LaTaO4(100) with a SnO2(100) overlayer by r2SCAN+rVV10 -> work of separation (WoS) 0.790 J m⁻², shortest interatomic distance across the interface 2.36 angstrom, interface dipole 1.85 eV
GaAs0.9375P0.0625/In0.125Ga0.875As on GaAs(001) by HSE06 + SOC -> conduction-band offset (second layer minus the first layer) -0.183 eV, valence-band offset (first layer minus the second layer) -0.0819 eV, computed bandgap of the first layer 1.35 eV, computed bandgap of the second layer 1.09 eV